Computed values

RbSbP2S6 (P21)
functional: hybrid DFT (HSE06)
calculated Eg: 3.12 eV

cubic Ca2IrH6 (Fm-3m, cubic)
functional: DFT (r2SCAN)
average volume per atom: 10.5 Å3/atom

triclinic Ba2P2TeO9 (P-1, triclinic)
functional: DFT (r2SCAN)
enthalpy of formation: -2.61 eV per atom

orthorhombic AcSnGe (Cmcm, orthorhombic)
functional: DFT-PBEsol
bulk resistivity at room temperature: 51.3 μΩ cm